When a neutral P vacancy (site 1 of 3) in Ga6P5As in Pmm2 (24-atom cell) is calculated with MS2 (remark: doubtful), the total spin moment per cell is 0.389 μ_B and the max. atomic spin moment m_s is 0.042 μ_B.